O⁻ production by DEA to gas-phase NbO(NH₂)₃ with Nb(NH₂)₃ as the neutral fragment | r2SCAN-D4//ωB97X-D3(BJ) (remark: not checked against measurements; a structure keeps a stray imaginary mode) | reaction threshold energy from thermochemistry at 0 K 6.55 eV
gas-phase ion-pair formation e⁻ + Ta(NMe2)2 → Ta(NMe2)⁺ + NMe2⁻ + e⁻ | B2GP-PLYP-D3(BJ)//ωB97X-D3(BJ) (remark: not checked against measurements; a ground state's spin is unsure) | reaction threshold energy from thermochemistry at 0 K 10.12 eV
gas-phase dissociative ionization e⁻ + Sn(NEtMe)4 → Sn(NEtMe)3⁺ + NEtMe + 2 e⁻ | r2SCAN-D4//ωB97X-D3(BJ) (remark: not checked against measurements) | reaction threshold energy from thermochemistry at 0 K 8.17 eV
gas-phase dissociative ionization e⁻ + BMe2(OSiMe3) → BMe2 + OSiMe3⁺ (rearranged) + 2 e⁻ | r2SCAN-D4//ωB97X-D3(BJ) (remark: not checked against measurements) | reaction threshold energy from thermochemistry at 0 K 12.21 eV
gas-phase dissociative electron attachment e⁻ + BH(NMe2)2 → B(NMe2)2⁻ + H | r2SCAN-D4//ωB97X-D3(BJ) (remark: not checked against measurements) | reaction threshold energy from thermochemistry at 0 K 4.50 eV
gas-phase dissociative electron attachment e⁻ + GaMe(NEt2) → Ga(NEt2) + CH3⁻ | ωB97M-V//ωB97X-D3(BJ) (remark: not checked against measurements) | reaction threshold energy from thermochemistry at 0 K 1.00 eV
dissociative ionization of gas-phase BH(NH₃) by electron impact to give B(NH₃)⁺ + H + 2e⁻ | PBE0-D3(BJ)//ωB97X-D3(BJ) (remark: not checked against measurements; a ground state's spin is unsure) | reaction threshold energy from thermochemistry at 0 K 9.55 eV
reaction WH₂F(g) + e⁻ → WHF⁻(g) + H(g) | B2GP-PLYP-D3(BJ)//ωB97X-D3(BJ) (remark: not checked against measurements; a ground state's spin is unsure) | reaction threshold energy from thermochemistry at 0 K 1.88 eV
gas-phase ion-pair formation e⁻ + Mo(NtBu)Cl → MoCl⁻ + NtBu⁺ (rearranged) + e⁻ | r2SCAN-D4//ωB97X-D3(BJ) (remark: not checked against measurements; a ground state's spin is unsure) | reaction threshold energy from thermochemistry at 0 K 9.29 eV
the gas-phase dissociative ionization e⁻ + MoCp2(OMe)2 → MoCp2(OMe) + OCH3⁺ (rearranged) + 2 e⁻ | PBE0-D3(BJ)//ωB97X-D3(BJ) (remark: not checked against measurements) | reaction threshold energy from thermochemistry at 0 K 9.56 eV
gas-phase dissociative electron attachment e⁻ + PMe2 → PMe⁻ + CH3 | r2SCAN-D4//ωB97X-D3(BJ) (remark: not checked against measurements) | reaction threshold energy from thermochemistry at 0 K 2.17 eV
formation of the MoCl₂I⁺/Cl⁻ ion pair in electron collisions with free MoCl₃I molecules | CCSD(T)//ωB97X-D3(BJ) (remark: not checked against measurements; some of this molecule's thresholds have a large triples correction) | reaction threshold energy from thermochemistry at 0 K 8.51 eV
VS(g) + e⁻ → V⁻(g) + S(g) | PBE0-D3(BJ)//ωB97X-D3(BJ) (remark: not checked against measurements) | reaction threshold energy from thermochemistry at 0 K 3.91 eV
F⁻ production by DEA to gas-phase RuF(CO)₄ with Ru(CO)₄ as the neutral fragment | B2GP-PLYP-D3(BJ)//ωB97X-D3(BJ) (remark: not checked against measurements) | reaction threshold energy from thermochemistry at 0 K -0.15 eV
reaction GaCl₂(OH)(g) + e⁻ → GaCl₂⁺(g) + OH⁻(g) + e⁻ | r2SCAN-D4//ωB97X-D3(BJ) (remark: not checked against measurements) | reaction threshold energy from thermochemistry at 0 K 10.74 eV
Br⁻ production by DEA to gas-phase AsClBr with AsCl as the neutral fragment | B2GP-PLYP-D3(BJ)//ωB97X-D3(BJ) (remark: not checked against measurements) | reaction threshold energy from thermochemistry at 0 K -0.65 eV
gas-phase dissociative electron attachment e⁻ + BCl3(NHMe2) → BCl3⁻ + HNMe2 | B2GP-PLYP-D3(BJ)//ωB97X-D3(BJ) (remark: not checked against measurements) | reaction threshold energy from thermochemistry at 0 K 0.90 eV
ionizing collision of an electron with a free ZnClBr molecule producing ZnBr + Cl⁺ + 2e | r2SCAN-D4//ωB97X-D3(BJ) (remark: not checked against measurements) | reaction threshold energy from thermochemistry at 0 K 17.36 eV
gas-phase dissociative ionization e⁻ + AlCpCl2 → AlCl2⁺ + Cp + 2 e⁻ | r2SCAN-D4//ωB97X-D3(BJ) (remark: not checked against measurements) | reaction threshold energy from thermochemistry at 0 K 11.20 eV
dissociative electron ionisation of an isolated WO molecule (products: W, O⁺, 2 e⁻) | CCSD(T)//ωB97X-D3(BJ) (remark: not checked against measurements; some of this molecule's thresholds have a large triples correction; includes a large, rough spin-orbit shift; a ground state's spin is unsure) | reaction threshold energy from thermochemistry at 0 K 20.91 eV
the gas-phase dissociative electron attachment e⁻ + AuI → Au⁻ + I | PBE0-D3(BJ)//ωB97X-D3(BJ) (remark: not checked against measurements; includes a large, rough spin-orbit shift) | reaction threshold energy from thermochemistry at 0 K 0.28 eV
the gas-phase dissociative ionization e⁻ + SiHF3 → SiHF2⁺ + F + 2 e⁻ | r2SCAN-D4//ωB97X-D3(BJ) (remark: not checked against measurements) | reaction threshold energy from thermochemistry at 0 K 15.37 eV
gas-phase dissociative ionization e⁻ + AlMe2(nPr) → AlMe2 + nPr⁺ (rearranged) + 2 e⁻ | r2SCAN-D4//ωB97X-D3(BJ) (remark: not checked against measurements) | reaction threshold energy from thermochemistry at 0 K 10.26 eV
the gas-phase dissociative ionization e⁻ + PMe2(OSiMe3) → PMe(OSiMe3)⁺ + CH3 + 2 e⁻ | ωB97M-V//ωB97X-D3(BJ) (remark: not checked against measurements) | reaction threshold energy from thermochemistry at 0 K 9.80 eV